Computed values

| Compound | System | Method | Remark | Result |
|---|---|---|---|---|
| amorphous InGaZnO4 (cooled at 270 K/ps) | Ga atom (bonded to 6 O; 2.80 Å from the defect) at interstitial H (charge -1; as a hydroxyl; nearest metals Zn at 2.5 Å, Ga at 2.8 Å, In at 2.9 Å, Zn at 3.0 Å and Ga at 3.1 Å) | r2SCAN | not checked against measurements; a learned potential made the glass; metals trap two of the electrons, and in HSE06 such forms are almost never as stable as charge +1; includes a lasting rearrangement of the glass; without the cell's charged background, about 0.2 eV higher per unit of positive charge; with the core hole its sign may differ | initial-state Ga 1s core-level binding energy shift relative to the Ga average in the defect-free film -0.23 eV; Ga 1s binding energy shift without final-state effects, relative to the same atom in the absence of the defect 0.29 eV |
| Ga2O3 in the amorphous state | Ga atom (neighbours O at 1.85, 1.85 and 1.86 Å; H at 1.57 Å; nearest metal Ga at 3.06 Å; 1.57 Å from the defect) at an O vacancy holding one H (charge +1; as H on metal; the missing O was bonded to 4 Ga; nearest metals Ga at 1.8 Å, Ga at 2.1 Å, Ga at 2.2 Å, Ga at 2.3 Å and Ga at 3.4 Å) | r2SCAN | not checked against measurements; a learned potential made the glass; without the cell's charged background, about 0.2 eV higher per unit of positive charge; with the core hole its sign may differ | initial-state Ga 1s core-level binding energy shift relative to the Ga average in the defect-free film 0.17 eV; Ga 1s binding energy shift without final-state effects, relative to the same atom in the absence of the defect 0.14 eV |
| amorphous InGaZnO_x (In/Ga/Zn molar ratio 3/1/2) | Ga atom (bonded to 4 O; 2.92 Å from the defect) at interstitial H (charge -1; as a hydroxyl; nearest metals In at 2.7 Å, In at 2.8 Å, In at 2.8 Å, Ga at 2.9 Å and Zn at 3.3 Å) | r2SCAN | not checked against measurements; a learned potential made the glass; it may ionize in a larger cell; metals trap two of the electrons, and in HSE06 such forms are almost never as stable as charge +1; without the cell's charged background, about 0.2 eV higher per unit of positive charge; with the core hole its sign may differ | initial-state Ga 1s core-level binding energy shift relative to the Ga average in the defect-free film 0.00 eV; Ga 1s binding energy shift without final-state effects, relative to the same atom in the absence of the defect 0.05 eV |
| indium gallium oxide (amorphous, 3 In per 1 Ga) | Ga atom (neighbours O at 1.78, 1.83, 1.87 and 1.88 Å; nearest metal In at 3.01 Å), no defects, quench #4 | r2SCAN | not checked against measurements; a learned potential made the glass | initial-state Ga 1s core-level binding energy shift relative to the Ga average in the defect-free film 0.06 eV |
| amorphous InGaZnO_x (In/Ga/Zn molar ratio 3/1/1) | Ga atom (bonded to 6 O; 4.00 Å from the defect) at an O vacancy holding one H (charge +1; as H on metal; the missing O was bonded to 2 In and 1 Zn; nearest metals In at 1.8 Å, Zn at 1.9 Å, In at 2.1 Å, In at 3.3 Å and Zn at 3.4 Å) | r2SCAN | not checked against measurements; a learned potential made the glass; includes a lasting rearrangement of the glass; without the cell's charged background, about 0.2 eV higher per unit of positive charge; with the core hole its sign may differ | initial-state Ga 1s core-level binding energy shift relative to the Ga average in the defect-free film -0.18 eV; Ga 1s binding energy shift without final-state effects, relative to the same atom in the absence of the defect 0.01 eV |
| gallium zinc oxide (amorphous, 5 Ga per 1 Zn) | Ga atom (bonded to 4 O; to 5 O without the defect; 2.23 Å from the defect) at an O vacancy (charge +2; the missing O was bonded to 2 Ga and 2 Zn; nearest metals Ga at 2.2 Å, Ga at 2.4 Å, Zn at 2.5 Å, Zn at 2.7 Å and Ga at 3.0 Å) | r2SCAN | not checked against measurements; a learned potential made the glass; includes a lasting rearrangement of the glass; without the cell's charged background, about 0.2 eV higher per unit of positive charge; with the core hole its sign may differ | initial-state Ga 1s core-level binding energy shift relative to the Ga average in the defect-free film 1.00 eV; Ga 1s binding energy shift without final-state effects, relative to the same atom in the absence of the defect 0.45 eV |
| amorphous InGaZnO_x (In/Ga/Zn molar ratio 1/3/2) | Ga atom (bonded to 5 O; 3.87 Å from the defect) at interstitial H (charge +1; as a hydroxyl; nearest metals Zn at 2.4 Å, Zn at 2.5 Å, Ga at 2.6 Å, Zn at 2.7 Å and In at 2.7 Å) | r2SCAN | not checked against measurements; a learned potential made the glass; without the cell's charged background, about 0.2 eV higher per unit of positive charge; with the core hole its sign may differ | initial-state Ga 1s core-level binding energy shift relative to the Ga average in the defect-free film 0.44 eV; Ga 1s binding energy shift without final-state effects, relative to the same atom in the absence of the defect 0.25 eV |
| amorphous In-Ga oxide (In:Ga = 1:2) | Ga atom (bonded to 4 O; 3.70 Å from the defect) at an O vacancy (charge 0; the missing O was bonded to 1 In and 2 Ga; nearest metals Ga at 1.6 Å, Ga at 1.8 Å, In at 2.2 Å, Ga at 3.2 Å and Ga at 3.5 Å) | r2SCAN | not checked against measurements; a learned potential made the glass; with the core hole its sign may differ | initial-state Ga 1s core-level binding energy shift relative to the Ga average in the defect-free film -0.03 eV; Ga 1s binding energy shift without final-state effects, relative to the same atom in the absence of the defect -0.12 eV |
| amorphous In-Ga-Zn oxide (In:Ga:Zn = 2:1:2) | Ga atom (bonded to 5 O; 3.49 Å from the defect) at interstitial H (charge -1; as H on metal; nearest metals Ga at 1.6 Å, Ga at 2.1 Å, Zn at 2.9 Å, Ga at 3.2 Å and Ga at 3.2 Å) | r2SCAN | not checked against measurements; a learned potential made the glass; usually not the lowest form at this charge; without the cell's charged background, about 0.2 eV higher per unit of positive charge; with the core hole its sign may differ | initial-state Ga 1s core-level binding energy shift relative to the Ga average in the defect-free film -0.27 eV; Ga 1s binding energy shift without final-state effects, relative to the same atom in the absence of the defect 0.06 eV |
| amorphous In-Ga-Zn oxide (In:Ga:Zn = 2:2:1) | Ga atom (bonded to 4 O; 2.39 Å from the defect) at interstitial H (charge -1; as H on metal; nearest metals Ga at 1.6 Å, Ga at 2.4 Å, Zn at 2.5 Å, Zn at 3.0 Å and In at 3.5 Å) | r2SCAN | not checked against measurements; a learned potential made the glass; usually not the lowest form at this charge; includes a lasting rearrangement of the glass; without the cell's charged background, about 0.2 eV higher per unit of positive charge; with the core hole its sign may differ | initial-state Ga 1s core-level binding energy shift relative to the Ga average in the defect-free film 0.17 eV; Ga 1s binding energy shift without final-state effects, relative to the same atom in the absence of the defect -0.07 eV |
| indium gallium oxide (amorphous, 1 In per 5 Ga) | Ga atom (bonded to 5 O; to 4 O without the defect; 2.67 Å from the defect) at an O vacancy (charge 0; the missing O was bonded to 3 Ga; nearest metals Ga at 1.4 Å, Ga at 1.5 Å, Ga at 2.3 Å, Ga at 2.7 Å and Ga at 3.4 Å) | r2SCAN | not checked against measurements; a learned potential made the glass; includes a lasting rearrangement of the glass; with the core hole its sign may differ | initial-state Ga 1s core-level binding energy shift relative to the Ga average in the defect-free film -0.15 eV; Ga 1s binding energy shift without final-state effects, relative to the same atom in the absence of the defect 0.10 eV |
| amorphous In-Ga-Zn oxide (In:Ga:Zn = 4:2:3) | Ga atom (bonded to 5 O; 3.76 Å from the defect) at interstitial H (charge -1; as H on metal; nearest metals In at 1.9 Å, In at 1.9 Å, Zn at 3.5 Å, Zn at 3.5 Å and In at 3.6 Å) | r2SCAN | not checked against measurements; a learned potential made the glass; usually not the lowest form at this charge; includes a lasting rearrangement of the glass; without the cell's charged background, about 0.2 eV higher per unit of positive charge; with the core hole its sign may differ | initial-state Ga 1s core-level binding energy shift relative to the Ga average in the defect-free film -0.11 eV; Ga 1s binding energy shift without final-state effects, relative to the same atom in the absence of the defect -0.06 eV |